Calculations on CuK3Cs2O2Te in P-4m2, tetragonal with MS2 (remark: doubtful: it includes the strain energy of another functional's geometry) yield a formation enthalpy of -1.03 eV atom⁻¹.

Calculations on ordered In0.5Ga0.5S in P-3m1, trigonal with PBE+D3 yield a formation enthalpy of -0.66 eV atom⁻¹.

Calculations on Cu3Pt2 in P-3m1, trigonal with AM05 yield a formation enthalpy of 0.24 eV atom⁻¹.

With PET-MAD-S 1.6 (machine-learned potential), we obtain for Al2GaInP4 in Cm, monoclinic a formation enthalpy of -0.58 eV atom⁻¹.

Calculations on NbHf2TiSi4 in Pmmm, orthorhombic with LAK (remark: doubtful: it includes the strain energy of another functional's geometry) yield a formation enthalpy of -0.32 eV atom⁻¹.

Calculations on PbAl7 in R-3m with PET-MAD-S 1.6 (machine-learned potential) yield a formation enthalpy of 0.17 eV atom⁻¹.

With DFT-PBE, we obtain for ordered PbSi1.5Ge2.5 in I-4m2, tetragonal (remark: doubtful: it includes the strain energy of another functional's geometry) a formation enthalpy of 0.20 eV atom⁻¹.

Calculations on TiPrO2S in P4/mmm, tetragonal with LAK (remark: not the ground state; doubtful: it includes the strain energy of another functional's geometry) yield a formation enthalpy of -2.86 eV atom⁻¹.